Relaxed structures from a DFT study of an ordered monolayer of the carboxylic acid C12H24O2 (R-COOH → RCOO* + H*, R = undecyl, H* on a surface anion) on bare monoclinic ZrO2(-111)

They can include metastable forms, forms that only their symmetry keeps from distorting, and reference structures, such as a clean host or a free molecule. Many lattices were held, and may come from another functional. Learned potentials proposed many of the starting structures, and made any amorphous part.

A slab (24 C, 48 H, 28 O and 12 Zr atoms), relaxed in rev-vdW-DF2 with the first 12 atoms held:
112
Lattice="6.3199 3.705 0 -5.6504 3.705 0 0 0 42" pbc="T T F"
O -3.968 3.232 1
O 5.032 4.147 1.446
O -1.214 4.237 1.537
Zr -2.443 2.347 1.899
O 2.582 4.364 1.927
O 1.8 2.027 2.142
Zr 3.832 2.599 2.155
Zr 0.589 0.353 2.428
Zr 0.657 3.833 2.431
O 0.226 5.848 2.948
O -0.562 2.257 3.149
O -3.377 3.098 3.498
O 3.772 2.972 4.14
O 1.046 3.918 4.526
O 0.242 0.307 4.752
Zr -0.112 5.783 5.082
O -1.401 4.165 5.218
Zr -0.27 2.314 5.319
Zr -3.357 3.569 5.506
O -2.216 1.728 5.614
Zr 2.817 3.85 5.779
O 1.798 1.882 6.054
O 1.668 5.687 6.312
O 4.506 2.901 6.672
O -0.228 2.775 7.385
O -2.998 3.697 7.717
O 2.455 3.74 7.916
Zr 1.478 1.774 8.186
O 0.187 0.187 8.3
Zr 2.001 5.763 8.486
Zr 4.551 3.373 8.711
O 0.038 5.165 8.774
Zr -1.255 3.557 9.029
O -2.298 1.65 9.155
O -2.44 5.452 9.513
O 0.498 2.566 9.869
H -2.657 5.423 10.582
O 1.789 6.313 10.576
H 0.475 2.351 10.818
O 5.297 3.311 10.801
O -1.412 3.543 11.282
C 0.75 6.601 11.275
O -2.861 5.146 11.928
C -2.071 4.178 12.179
H 1.174 4.274 12.628
H 2.664 5.206 12.67
C 0.871 6.412 12.764
C 1.655 5.144 13.114
H -4.933 3.601 13.165
H -0.143 6.407 13.195
H -1.524 1.665 13.452
H -0.053 2.636 13.523
C -1.884 3.795 13.637
C -1.068 2.541 13.95
H -2.893 3.723 14.082
H -1.429 4.678 14.127
H 2.093 2.779 14.49
H 3.563 3.742 14.555
C 1.748 4.911 14.618
C 2.545 3.661 14.982
H 0.73 4.836 15.049
H 2.207 5.795 15.103
H 5.687 3.877 15.431
H 0.845 1.137 15.461
C -0.976 2.311 15.464
C -0.177 1.073 15.881
H -1.998 2.237 15.884
H -0.527 3.206 15.939
H -2.694 5.002 16.419
H -1.207 5.952 16.446
C 2.636 3.436 16.489
C 3.425 2.188 16.878
H 1.614 3.369 16.912
H 3.096 4.323 16.966
C -0.091 0.892 17.4
H -3.937 3.399 17.406
H 0.894 6.16 17.375
H -1.115 0.842 17.819
C -4.961 3.351 17.828
H 0.372 1.789 17.852
H -1.81 3.551 18.317
H -0.321 4.495 18.346
C -2.122 5.69 18.388
H 2.51 1.931 18.82
H 3.999 2.875 18.847
C -1.338 4.439 18.78
H 1.755 4.72 19.274
H 3.248 5.656 19.304
C 1.451 6.861 19.345
C 2.231 5.604 19.74
H -4.396 4.044 19.806
H 0.431 6.809 19.771
H -0.94 2.087 20.188
H 0.557 3.016 20.215
C -1.232 4.225 20.289
C -0.455 2.961 20.66
H -2.248 4.173 20.726
H -0.75 5.105 20.756
H 2.629 3.237 21.137
H 4.13 4.162 21.161
C 2.343 5.377 21.249
C 3.12 4.107 21.61
H -3.492 2.548 21.721
H 1.329 5.325 21.69
C -0.344 2.739 22.166
H 0.221 1.823 22.405
H -1.34 2.647 22.626
H 0.165 3.585 22.655
C 3.246 3.864 23.114
H 3.811 2.942 23.324
H 2.256 3.762 23.587
H 3.767 4.695 23.613

A slab (24 C, 48 H, 28 O and 12 Zr atoms), relaxed in rev-vdW-DF2 with the first 12 atoms held:
112
Lattice="6.3199 3.705 0 -5.6504 3.705 0 0 0 42" pbc="T T F"
O -3.968 3.232 1
O 5.032 4.147 1.446
O -1.214 4.237 1.537
Zr -2.443 2.347 1.899
O 2.582 4.364 1.926
O 1.8 2.027 2.142
Zr 3.832 2.599 2.155
Zr 0.589 0.353 2.428
Zr 0.657 3.833 2.431
O 0.226 5.848 2.948
O -0.562 2.257 3.149
O -3.377 3.098 3.498
O 3.76 2.948 4.141
O 1.043 3.899 4.529
O 0.253 0.316 4.75
Zr -0.11 5.779 5.075
Zr -0.269 2.306 5.336
O -1.393 4.166 5.272
Zr -3.361 3.554 5.507
O -2.228 1.724 5.561
Zr 2.816 3.858 5.777
O 1.813 1.868 6.109
O 1.654 5.687 6.299
O 4.549 2.969 6.649
O -0.283 2.673 7.411
O -3.02 3.552 7.722
O 2.491 3.792 7.908
Zr 1.481 1.743 8.223
O 0.218 0.16 8.495
Zr 1.983 5.749 8.521
O 0.028 5.142 8.608
Zr 4.524 3.263 8.698
Zr -1.265 3.636 9.007
O -2.403 5.438 9.298
O -2.307 1.611 9.405
O 0.504 2.652 9.885
H -2.206 1.595 10.516
H 0.925 2.931 10.716
O 1.651 5.926 10.656
O -0.442 6.756 10.81
O -1.544 3.823 11.218
C 0.613 6.298 11.329
O -2.049 1.725 11.839
C -1.785 2.934 12.111
H 2.417 4.866 12.848
C 0.701 6.178 12.837
H 0.867 4.025 12.947
H -5.068 3.368 13.191
H -0.321 6.263 13.242
C 1.421 4.911 13.314
C -1.756 3.302 13.584
H -1.315 4.301 13.72
H -2.807 3.359 13.929
H -1.431 1.239 14.024
H 0.041 2.195 14.024
C -1.016 2.204 14.354
H 1.94 2.69 14.845
C 1.56 4.823 14.836
H 3.395 3.68 14.854
H 2.041 5.747 15.217
C 2.378 3.607 15.284
H 0.559 4.795 15.311
C -1.058 2.257 15.877
H 5.574 3.835 16.008
H 0.736 1.077 16.054
H -2.109 2.243 16.226
H -0.62 3.196 16.261
C -0.303 1.05 16.436
C 2.477 3.437 16.802
H -2.823 5.004 16.76
H -1.349 5.972 16.808
C 3.276 2.201 17.222
H 1.458 3.376 17.232
H 2.934 4.341 17.248
H 0.732 6.195 17.922
C -0.264 0.92 17.955
H -4.108 3.443 17.971
H -1.296 0.871 18.354
H 0.19 1.825 18.399
C -5.132 3.384 18.389
C 3.355 2.007 18.738
H -1.973 3.571 18.695
H -0.488 4.52 18.74
H 2.33 1.95 19.153
H 3.813 2.901 19.2
C -1.513 4.466 19.157
H 1.595 4.741 19.767
H 3.08 5.687 19.821
C 1.276 6.874 19.899
C 2.066 5.614 20.258
H 0.257 6.808 20.325
H -4.575 4.052 20.376
H -1.121 2.129 20.613
H 0.368 3.069 20.652
C -1.43 4.267 20.672
C -0.651 3.015 21.077
H -2.453 4.214 21.093
H -0.964 5.156 21.137
H 2.47 3.211 21.584
H 3.969 4.138 21.62
C 2.183 5.346 21.759
C 2.964 4.068 22.077
H 1.171 5.28 22.201
H -3.652 2.505 22.252
C -0.566 2.814 22.589
H 0.004 1.907 22.848
H -1.569 2.717 23.033
H -0.074 3.67 23.078
C 3.104 3.785 23.573
H 3.67 2.857 23.754
H 2.118 3.672 24.051
H 3.631 4.603 24.088

A slab (24 C, 48 H, 28 O and 12 Zr atoms), relaxed in rev-vdW-DF2 with the first 12 atoms held:
112
Lattice="6.3199 3.705 0 -5.6504 3.705 0 0 0 42" pbc="T T F"
O -3.968 3.232 1
O 5.032 4.147 1.446
O -1.214 4.237 1.537
Zr -2.443 2.347 1.899
O 2.582 4.364 1.927
O 1.8 2.027 2.142
Zr 3.832 2.599 2.155
Zr 0.589 0.353 2.428
Zr 0.657 3.833 2.431
O 0.226 5.848 2.948
O -0.562 2.257 3.149
O -3.377 3.098 3.498
O 3.773 2.991 4.142
O 1.052 3.919 4.522
O 0.248 0.314 4.757
Zr -0.109 5.775 5.068
O -1.412 4.168 5.185
Zr -0.27 2.317 5.309
Zr -3.37 3.566 5.522
O -2.21 1.722 5.633
Zr 2.795 3.873 5.791
O 1.813 1.887 6.097
O 1.634 5.692 6.342
O 4.503 2.87 6.667
O -0.176 2.902 7.326
O -3.003 3.6 7.675
O 2.521 3.865 7.934
Zr 1.478 1.788 8.231
O 0.191 0.211 8.347
Zr 4.551 3.303 8.646
Zr 2.053 5.816 8.626
Zr -1.22 3.725 8.909
O 0.126 5.29 8.992
O -2.089 1.718 9.166
O -2.37 5.485 9.235
O 0.429 2.641 9.858
H -1.928 1.476 10.123
H 0.94 3.303 10.403
O -3.916 3.351 10.421
O 2.155 4.388 10.774
O 4.291 3.702 11.017
O -1.783 3.563 11.079
C -3.016 3.392 11.336
C 3.05 3.688 11.362
H 1.874 2.073 12.004
C 2.636 2.732 12.458
H 0.348 0.525 12.556
H 3.527 2.121 12.665
H 0.872 6.194 12.674
C -3.407 3.202 12.77
H -3.044 2.192 13.046
C -4.889 3.349 13.08
H 0.155 4.25 13.325
H -2.795 3.89 13.374
H 0.062 2.51 13.578
C 2.077 3.298 13.785
C 0.555 3.429 13.947
H 2.558 4.26 14.028
H 4.946 4.437 14.474
H 2.422 2.606 14.575
C -5.091 3.487 14.585
H -0.77 6.389 14.672
H 1.106 0.676 14.944
C 5.421 3.589 15.006
H 1.702 6.334 15.104
H -1.757 4.539 15.281
C 0.217 3.639 15.431
H -1.776 2.779 15.454
C -1.266 3.696 15.805
H 0.71 4.562 15.791
H 0.685 2.817 16.01
C 5.258 3.764 16.514
H 3.292 4.659 16.45
H 3.282 2.906 16.636
H -0.534 0.976 16.836
C 3.804 3.823 16.967
H 0.121 6.635 17.033
H -3.451 4.743 17.25
C -1.476 3.849 17.317
H -3.462 2.986 17.41
H -0.96 4.765 17.664
H -0.969 3.012 17.836
C -2.941 3.899 17.756
H 1.665 4.872 18.367
H 1.649 3.116 18.515
C 3.628 3.976 18.474
H 4.146 4.89 18.821
C 2.159 4.026 18.886
H 4.131 3.135 18.99
H 0.575 1.259 19.234
C -3.116 4.04 19.271
H 1.207 6.911 19.363
H -2.586 4.948 19.619
C -4.576 4.104 19.723
H -2.615 3.192 19.778
H -0.072 3.351 20.332
H -0.001 5.107 20.257
C 1.93 4.153 20.39
C 0.448 4.228 20.757
H 2.454 5.05 20.771
H 2.397 3.292 20.907
H -1.042 1.498 21.244
C -4.743 4.219 21.239
H 5.191 3.434 21.355
H 1.464 1.398 21.6
C -0.554 0.611 21.68
H -4.265 3.347 21.724
C 0.189 4.302 22.26
H -0.888 4.378 22.482
H 0.686 5.177 22.708
H -0.644 0.684 22.775
H 0.572 3.405 22.773

A slab (12 C, 24 H, 26 O and 12 Zr atoms), relaxed in rev-vdW-DF2 with the first 12 atoms held:
74
Lattice="6.3199 3.705 0 -5.6504 3.705 0 0 0 42" pbc="T T F"
O -3.968 3.232 1
O 5.032 4.147 1.446
O -1.214 4.237 1.537
Zr -2.443 2.347 1.899
O 2.582 4.364 1.927
O 1.8 2.027 2.142
Zr 3.832 2.599 2.155
Zr 0.589 0.353 2.428
Zr 0.657 3.833 2.431
O 0.226 5.848 2.948
O -0.562 2.257 3.149
O -3.377 3.098 3.498
O 3.768 2.963 4.14
O 1.048 3.917 4.525
O 0.244 0.312 4.752
Zr -0.098 5.776 5.055
O -1.397 4.167 5.222
Zr -0.274 2.313 5.346
Zr -3.361 3.573 5.515
O -2.221 1.723 5.617
Zr 2.791 3.86 5.774
O 1.799 1.873 6.09
O 1.654 5.7 6.324
O 4.532 2.914 6.642
O -0.213 2.813 7.394
O -2.997 3.648 7.709
O 2.442 3.759 7.879
Zr 1.514 1.776 8.259
O 0.234 0.174 8.48
Zr 2.073 5.762 8.533
Zr 4.551 3.303 8.601
Zr -1.255 3.624 9.013
O 0.125 5.201 8.95
O -2.215 1.556 9.108
O -2.346 5.49 9.355
O 0.475 2.633 9.914
O -3.998 2.752 10.615
H 0.383 2.239 10.799
O -1.887 3.294 11.16
C -2.949 2.62 11.348
H 2.373 3.762 11.293
H 1.454 1.511 12.272
C 2.295 4.212 12.299
H 1.288 4.665 12.345
H 4.372 4.854 12.481
C 3.36 5.296 12.456
C 1.346 2.035 13.243
H 0.348 2.518 13.244
H 3.424 2.631 13.255
C 2.43 3.11 13.349
H 0.912 6.909 13.319
H -3.073 2.123 13.419
C -5.374 3.679 14.32
H -3.261 4.178 14.302
H -0.16 4.841 14.344
H -0.688 0.505 14.436
C 1.416 0.994 14.361
H 2.398 3.557 14.363
H 1.409 1.508 15.341
H -1.159 2.745 15.285
C -0.115 5.304 15.349
H 2.002 5.754 15.288
C 1.044 6.3 15.395
H -1.069 5.853 15.471
C -1.17 3.186 16.301
H 0.939 3.678 16.319
H -2.136 3.715 16.392
C -0.032 4.204 16.408
H 1.081 6.775 16.394
H -1.907 1.34 17.214
H -0.138 1.532 17.282
C -1.096 2.075 17.346
H -0.04 4.66 17.416
H -1.177 2.483 18.366

A slab (12 C, 24 H, 26 O and 12 Zr atoms), relaxed in rev-vdW-DF2 with the first 12 atoms held:
74
Lattice="6.3199 3.705 0 -5.6504 3.705 0 0 0 42" pbc="T T F"
O -3.968 3.232 1
O 5.032 4.147 1.446
O -1.214 4.237 1.537
Zr -2.443 2.347 1.899
O 2.582 4.364 1.927
O 1.8 2.027 2.142
Zr 3.832 2.599 2.155
Zr 0.589 0.353 2.428
Zr 0.657 3.833 2.431
O 0.226 5.848 2.948
O -0.562 2.257 3.149
O -3.377 3.098 3.498
O 3.769 2.966 4.14
O 1.048 3.917 4.525
O 0.244 0.313 4.751
Zr -0.1 5.778 5.057
O -1.397 4.168 5.222
Zr -0.273 2.313 5.343
Zr -3.362 3.574 5.515
O -2.22 1.723 5.618
Zr 2.79 3.862 5.774
O 1.8 1.875 6.089
O 1.654 5.702 6.323
O 4.527 2.912 6.644
O -0.211 2.816 7.39
O -2.999 3.649 7.706
O 2.439 3.763 7.88
Zr 1.51 1.78 8.256
O 0.223 0.184 8.454
Zr 2.073 5.767 8.533
Zr 4.544 3.309 8.606
Zr -1.257 3.621 9.006
O 0.128 5.203 8.954
O -2.229 1.561 9.13
O -2.348 5.488 9.346
O 0.468 2.626 9.939
O -4.06 2.861 10.587
H 0.294 2.112 10.747
O -1.933 3.381 11.127
C -3.111 3.019 11.436
H 1.637 1.812 12.486
C -3.415 2.768 12.893
H 1.858 6.146 12.983
H -2.766 1.931 13.215
H 0.673 4.141 13.435
C 1.537 1.449 13.528
H 0.496 1.085 13.642
H -2.107 4.336 13.594
C -3.143 3.996 13.768
H 2.779 3.046 14.29
C 1.783 2.607 14.495
C 0.725 3.708 14.454
H -0.03 6.42 14.457
H -0.271 3.264 14.644
H -3.207 3.691 14.827
H 2.017 5.207 15.323
H -1.334 1.282 15.528
H 1.838 2.205 15.527
C 0.998 4.807 15.482
C -0.003 5.963 15.467
H -1.021 5.575 15.651
H -4.966 3.704 16.33
H 1.009 4.357 16.494
C 5.012 4.512 16.529
C 0.328 7.034 16.507
H -1.878 3.582 16.643
H 3.984 4.15 16.722
H 0.1 2.203 17.388
H 0.348 6.565 17.51
C -0.932 1.855 17.58
C -1.88 3.053 17.61
H -2.917 2.735 17.812
H -1.594 3.779 18.387
H -0.911 1.373 18.574

A slab (12 C, 24 H, 26 O and 12 Zr atoms), relaxed in rev-vdW-DF2 with the first 12 atoms held:
74
Lattice="6.3199 3.705 0 -5.6504 3.705 0 0 0 42" pbc="T T F"
O -3.968 3.232 1
O 5.032 4.147 1.446
O -1.214 4.237 1.537
Zr -2.443 2.347 1.899
O 2.582 4.364 1.927
O 1.8 2.027 2.142
Zr 3.832 2.599 2.155
Zr 0.589 0.353 2.428
Zr 0.657 3.833 2.431
O 0.226 5.848 2.948
O -0.562 2.257 3.149
O -3.377 3.098 3.498
O 3.771 2.982 4.15
O 1.052 3.912 4.524
O 0.248 0.31 4.749
Zr -0.118 5.779 5.092
O -1.409 4.172 5.2
Zr -0.263 2.309 5.294
Zr -3.369 3.571 5.503
O -2.212 1.732 5.621
Zr 2.82 3.853 5.804
O 1.802 1.885 6.096
O 1.659 5.68 6.318
O 4.521 2.914 6.702
O -0.193 2.859 7.322
O -3.032 3.658 7.661
O 2.461 3.767 7.966
Zr 1.519 1.792 8.248
O 0.207 0.227 8.391
Zr 2.026 5.788 8.521
Zr 4.534 3.332 8.769
Zr -1.258 3.599 8.844
O 0.093 5.178 8.818
O -2.272 1.699 9.2
O -2.378 5.401 9.389
O 0.31 2.578 9.961
H -0.071 1.811 10.44
O 1.823 6.266 10.653
O 5.367 3.382 10.848
C 0.798 6.616 11.338
H 1.497 1.61 12.375
C 0.878 6.465 12.836
H 0.023 5.832 13.137
H 1.809 5.937 13.081
H -0.773 0.938 13.249
C 1.369 1.285 13.425
H 2.692 3.83 13.363
C 0.131 0.395 13.578
H -3.377 4.404 13.679
H 0.399 3.114 14.052
C 1.278 2.506 14.342
H -2.61 2.223 14.428
C 2.519 3.4 14.369
H 3.413 2.786 14.593
H -0.013 0.178 14.652
H 1.452 5.073 15.232
H 1.072 2.156 15.374
C 2.391 4.516 15.41
C 3.563 5.496 15.438
H -1.589 4.304 15.464
H -1.825 1.244 15.668
H -3.86 3.484 16.222
H 2.278 4.061 16.413
C -2.932 2.924 16.451
C -1.75 3.894 16.481
H -0.592 6.444 16.456
H -0.826 3.338 16.731
H 2.789 1.887 17.221
H -3.078 2.493 17.46
C -1.93 5.049 17.466
C -0.751 6.023 17.463
H 0.183 5.517 17.758
H 4.738 3.159 18.156
H -2.073 4.641 18.483
